crystal; system; functional; first product's Hirshfeld charge on platinum [e]; length of the new H-H bond in the second product [Å]; second-product Mayer bond order for the new H-H bond
gas-phase abstraction Pt(acac)2 + H → Pt(CH3C(O)CHC(CH2)O)(acac) + H2; acac: acetylacetonate; ωB97X-D3(BJ); 0.34; 0.76; 1.00